Computed values

Task: estimate the DFT (PBEsol) result for BaSnO₃ with the perovskite structure (monodomain R3̄c phase under (111) epitaxial strain of +2%, referred to pseudocubic axes a ≤ b ≤ c, fixed-strain response at 0 K) (remark: not checked against measurements; functionals give different space groups; the gap is narrow, which makes responses unsure).
Answer: ⟨ε_s⟩ 22.7, static ε_r perpendicular to the film surface 22.1, ε_a(0) 22.6, zero-frequency dielectric constant for E ∥ b 22.6 and static ε_r along c 22.7

Q: What does r2SCAN+rVV10 give for P42/nmc-phase Hf₀.₅Zr₀.₅O₂ with 6.25% Al and 3.12% Ge cation substitution, compensated by vacancies on 1.56% of the O sites (fully relaxed, single Zr₁₅Hf₁₄Al₂GeO₆₃ SQS) (remark: this method missed its lab check; the tetragonal cell is distorted, and is tetragonal only on average)?
A: The direction-averaged clamped-strain static permittivity is 28.2, the lowest principal static dielectric constant at constant strain is 19.7, the intermediate principal low-frequency dielectric constant at constant strain, ionic plus electronic is 31.9 and the largest eigenvalue of the static dielectric tensor at fixed strain is 33.0.

Task: estimate the r2SCAN+rVV10 result for tetragonal ZrO₂:Te (P42/nmc, Te at 12.5% of cations) (fully relaxed, single Zr₂₈Te₄O₆₄ SQS) (remark: this method missed its lab check; the tetragonal cell is distorted, and is tetragonal only on average; the cell is held, and may deform if free).
Answer: direction-averaged clamped-strain static permittivity 59.4, lowest principal static dielectric constant at constant strain 21.3, intermediate principal low-frequency dielectric constant at constant strain, ionic plus electronic 59.1 and largest eigenvalue of the static dielectric tensor at fixed strain 97.7

Task: estimate the HSE06 hybrid DFT result for ZrO₂:Ce (Pca2₁, Ce on 12.5% of cation sites) (fully relaxed, single Zr₂₈Ce₄O₆₄ SQS).
Answer: direction-averaged clamped-strain static permittivity 27.7, static dielectric tensor component ε_11 at fixed strain, with 1 along the long axis a 22.7, clamped static relative permittivity along b 28.9 and ε_33^S (static, polar axis c) 31.5

Q: What does r2SCAN+rVV10 give for tetragonal ZrO₂:Ge (P42/nmc, Ge at 18.8% of cations) (fully relaxed, single Zr₂₆Ge₆O₆₄ SQS) (remark: this method missed its lab check)?
A: The direction-averaged clamped-strain static permittivity is 30.8, the lowest principal static dielectric constant at constant strain is 18.9, the intermediate principal low-frequency dielectric constant at constant strain, ionic plus electronic is 35.8 and the largest eigenvalue of the static dielectric tensor at fixed strain is 37.9.

Task: estimate the HSE06 hybrid DFT result for monoclinic (P21/c) ZrO2 with Al on 3.12% of the cation sites, Ga on 3.12% of the cation sites and compensating vacancies on 1.56% of the O sites (stress-free, one quasi-random Zr30AlGaO63 cell).
Answer: direction-averaged clamped-strain static permittivity 18.8, lowest principal static dielectric constant at constant strain 16.2, intermediate principal low-frequency dielectric constant at constant strain, ionic plus electronic 19.3 and largest eigenvalue of the static dielectric tensor at fixed strain 21.0

Q: What does r2SCAN+rVV10 give for polar orthorhombic (Pca21) ZrO2 with Sn on 3.12% of the cation sites (stress-free, one quasi-random Zr31SnO64 cell)?
A: The direction-averaged clamped-strain static permittivity is 25.0, the static dielectric tensor component ε_11 at fixed strain, with 1 along the long axis a is 21.1, the clamped static relative permittivity along b is 26.7 and the ε_33^S (static, polar axis c) is 27.1.

Task: estimate the DFT (PBEsol) result for SrTiO₃ (perovskite, 4 f.u. cell, 1 Al in place of Ti, 1 F in place of O) (lowest-energy config. found, stress = 0, SG P4, pseudocubic a ≤ b ≤ c, single domain, 0 K, const. strain) (remark: the same calculation in r2SCAN+rVV10 missed its lab check; a very soft mode makes the permittivity uncertain along one axis; the cell is polar, so this may be a frozen ferroelectric's response; omits the quantum motion that keeps real SrTiO3 non-polar).
Answer: ⟨ε_s⟩ 123, ε_a(0) 150, zero-frequency dielectric constant for E ∥ b 150 and static ε_r along c 69.8